Calculated properties

## Zr2Ti3Al [No. 166]
PBEsol results
E_f: -0.10 eV/atom

## ScPdAg [No. 63]
optB88-vdW results
remark: doubtful: it includes the strain energy of another functional's geometry
E_f: -0.63 eV/atom

## PtPd2Al [Fmmm]
PBEsol results
E_f: -0.68 eV/atom

## ordered Cs1.5K0.5S [No. 115]
SCAN+rVV10 results
E_f: -1.25 eV/atom

## CaRh2GeP [No. 107]
BEEF-vdW results
E_f: -0.86 eV/atom

## benitoite-type BaSi4O9
WC results
remark: doubtful: it includes the strain energy of another functional's geometry
E_f: -2.93 eV/atom

## CdHgVO4 [No. 8]
r2SCAN+D3(BJ) results
remark: doubtful: it includes the strain energy of another functional's geometry
E_f: -1.57 eV/atom

## Nb3Mn2Pd [No. 123]
HSE06 results
E_f: 0.31 eV/atom

## RhNiAg4 [No. 47]
BLYP results
remark: doubtful: it includes the strain energy of another functional's geometry
E_f: 0.34 eV/atom

## Ca3MgO4 [Cmmm]
PBEsol results
E_f: -2.90 eV/atom

## PtIrCu2 [No. 225]
TM results
E_f: 0.15 eV/atom

## KNaCd2Bi2 [P4mm]
r2SCAN+SOC results
E_f: -0.36 eV/atom

## Ti2CrN [No. 164]
PBEsol results
E_f: -0.83 eV/atom

## TaHfMoP3 [No. 146]
r2SCAN+SOC results
E_f: -1.00 eV/atom

## K2HgSiSSe3 [No. 8]
r²SCAN results
E_f: -0.88 eV/atom

## Mg3HfZr5 [No. 8]
LDA results
remark: doubtful: it includes the strain energy of another functional's geometry
E_f: 0.05 eV/atom

## In5BAs2Sb4 [No. 156]
r²SCAN results
E_f: 0.03 eV/atom

## CaAg3Ga2 [No. 191]
PBEsol results
E_f: -0.26 eV/atom

## TiNb3W2Al2 [I4mm]
rMS-RPBEl results
E_f: -0.18 eV/atom

## Mg3PtAu2 [No. 123]
MS-PBEl results
E_f: -0.72 eV/atom

## ZnCd2Ge3As6 [No. 5]
r²SCAN results
E_f: -0.12 eV/atom

## WVC2 [No. 38]
r²SCAN results
E_f: -0.21 eV/atom

## ZrPtSe2Te2 [No. 156]
PET-OMat-S (machine-learned potential) results
remark: doubtful: it includes the strain energy of another functional's geometry
E_f: -0.75 eV/atom

## BaPdZnAl [R3m]
LDA results
E_f: -0.48 eV/atom

## Ir2Cu [No. 139]
HSE06 results
E_f: 0.13 eV/atom

## Sn2Ge7Si3 [No. 156]
PBEsol results
E_f: 0.08 eV/atom

## SrRuTeO6 [No. 149]
MACE-MPA-0+D3(BJ) (machine-learned potential) results
E_f: -1.76 eV/atom

## In3Al2N4Sb [No. 44]
HSE06 results
E_f: -0.23 eV/atom

## VW2Mo5 [No. 139]
PET-OMat-S (machine-learned potential) results
E_f: -0.06 eV/atom

## InYO2 [R-3m]
SevenNet-l3i5 (machine-learned potential) results
E_f: -1.59 eV/atom

## Ga2Zn [C2/m]
LDA results
remark: doubtful: it includes the strain energy of another functional's geometry
E_f: 0.05 eV/atom

## YNbO4 (yttrium niobate) [No. 12]
r²SCAN results
E_f: -3.41 eV/atom